[r²SCAN+rVV10//rev-vdW-DF2] HCOO adsorbate on the Ru(0001) slab with a pre-existing adlayer of 1.9 Cp rings/nm², slab cell with a surface area of 1.59 nm² (remark: the same calculation in rev-vdW-DF2 missed its lab check on clean surfaces): formation energy w.r.t. H2O(g) + CH4(g) + H2(g) = 0.46 eV
[rev-vdW-DF2] CH2CHCCH2 adsorbed on Mo(110) (remark: this method missed its lab check): ΔE_form (ref. CH4(g) and H2(g)) = 2.02 eV
[DD-PBE0] single H2 molecule in an interstitial position in low-density (5.53 g/cm³) amorphous InGaZnO4, averaged over sites adjacent to voids, EF at the CBM, relative to H2 gas (remark: a learned potential made the glass; not checked against measurements): E_f(intact H2, q = 0) = 0.04 eV
[rev-vdW-DF2] CH3CHI adsorbed on Rh(111) (remark: this method missed its lab check; some starts fell apart, so it may be short-lived): formation energy w.r.t. CH4(g) + HI(g) + H2(g) = 1.95 eV